With ωB97M-V//PBE0-D3(BJ), we obtain for the gas-phase reaction SiCl3(OiPr) → SiCl2(OiPr) + Cl an enthalpy of bond dissociation at 298 K of 477.8 kJ/mol, a Gibbs free energy of reaction at 298 K and 1 bar of 433 kJ/mol, a Gibbs free energy of reaction at 500 K and 1 bar of 403 kJ/mol and a Gibbs free energy of reaction at 700 K and 1 bar of 372 kJ/mol.

Calculations on the gas-phase reaction Cu(nacnac)(SMe2) → Cu(nacnac) + Me2S (nacnac: N,N'-dimethyl-2,4-pentanediiminato) with r²SCAN-D4//PBE0-D3(BJ) (remark: this method missed its lab check) yield an enthalpy of bond dissociation at 298 K of 111.3 kJ/mol.

With CCSD(T)//PBE0-D3(BJ), we obtain for the gas-phase reaction BMe2Et → BMeEt + Me (remark: not checked against measurements) an enthalpy of bond dissociation at 298 K of 428.8 kJ/mol.

With ωB97M(2)//PBE0-D3(BJ), we obtain for the gas-phase reaction SnH2(PMe3) → SnH2 + PMe3 (remark: not checked against measurements) an enthalpy of bond dissociation at 298 K of 115.7 kJ/mol.

Calculations on the gas-phase reaction AlCl2(dmae) → AlCl2 + dmae (dmae: 2-dimethylaminoethoxo) with ωB97M-V//PBE0-D3(BJ) (remark: not checked against measurements) yield an enthalpy of bond dissociation at 298 K of 603.3 kJ/mol, a Gibbs free energy of reaction at 298 K and 1 bar of 540 kJ/mol, a Gibbs free energy of reaction at 500 K and 1 bar of 496 kJ/mol and a Gibbs free energy of reaction at 700 K and 1 bar of 453 kJ/mol.

With PBE0-D3(BJ), we obtain for the gas-phase reaction Mo(OiPr)5 → Mo(OiPr)4 + OiPr (remark: not checked against measurements; a ground state's spin is unsure) an enthalpy of bond dissociation at 298 K of 299.1 kJ/mol and a ΔrS(298 K, 1 bar) of 208 J/(mol K).

With ωB97M(2)//PBE0-D3(BJ), we obtain for the gas-phase reaction Li(iPrCp) → Li + iPrCp (remark: not checked against measurements) an enthalpy of bond dissociation at 298 K of 346.5 kJ/mol.

With r²SCAN-D4//PBE0-D3(BJ), we obtain for the gas-phase reaction Co(acac)(C2H4)2 → Co(acac)(C2H4) + C2H4 (acac: acetylacetonato) (remark: this method missed its lab check; a ground state's spin is unsure) an enthalpy of bond dissociation at 298 K of 70.4 kJ/mol.

Calculations on the gas-phase reaction Hf(NMe2)4(CO) → Hf(NMe2)4 + CO with ωB97M-V//PBE0-D3(BJ) (remark: not checked against measurements) yield an enthalpy of bond dissociation at 298 K of 9.4 kJ/mol, a Gibbs free energy of reaction at 298 K and 1 bar of -36 kJ/mol, a Gibbs free energy of reaction at 500 K and 1 bar of -67 kJ/mol and a Gibbs free energy of reaction at 700 K and 1 bar of -98 kJ/mol.

Calculations on the gas-phase reaction Mn(allyl)2 → Mn(allyl) + allyl with ωB97M(2)//PBE0-D3(BJ) (remark: not checked against measurements; a ground state's spin is unsure) yield an enthalpy of bond dissociation at 298 K of 255.0 kJ/mol.

Calculations on the gas-phase reaction Al(vinyl)Cl2 → AlCl2 + vinyl with ωB97M(2)//PBE0-D3(BJ) (remark: not checked against measurements) yield an enthalpy of bond dissociation at 298 K of 387.8 kJ/mol.

With r²SCAN-D4//PBE0-D3(BJ), we obtain for the gas-phase reaction TaEt2 → TaEt + Et an enthalpy of bond dissociation at 298 K of 296.4 kJ/mol.

With PBE0-D3(BJ), we obtain for the gas-phase reaction YCp3(C2H4) → YCp3 + C2H4 (remark: not checked against measurements) an enthalpy of bond dissociation at 298 K of 17.9 kJ/mol and a ΔrS(298 K, 1 bar) of 132 J/(mol K).

Calculations on the gas-phase reaction TeMe(SiMe3) → TeMe + SiMe3 with CCSD(T)//PBE0-D3(BJ) (remark: spin-orbit coupling is treated only roughly) yield an enthalpy of bond dissociation at 298 K of 278.5 kJ/mol.

Calculations on the gas-phase reaction PdF2 → PdF + F with r²SCAN-D4//PBE0-D3(BJ) (remark: not checked against measurements; spin-orbit coupling is treated only roughly; a ground state's spin is unsure) yield an enthalpy of bond dissociation at 298 K of 334.4 kJ/mol.

Calculations on the gas-phase reaction SbCl2(hmds) → SbCl2 + hmds (hmds: bis(trimethylsilyl)amido) with ωB97M(2)//PBE0-D3(BJ) (remark: not checked against measurements) yield an enthalpy of bond dissociation at 298 K of 318.4 kJ/mol.